Simulation summary

At the r²SCAN+rVV10 level, monoclinic Na₆Ge₂Se₇ (C2/c, monoclinic) shows a distance to the convex hull of 0.0 meV/atom, a cohesive energy (E_coh) of 3.24 eV atom⁻¹ and a density ρ of 3.59 g/cm³.
At the r²SCAN + spin-orbit coupling level, VH2 (I4/mmm) shows a magnetic anisotropy energy density of 0.80 MJ/m³ and an anisotropy energy E_ani of 0.099 meV per magnetic atom.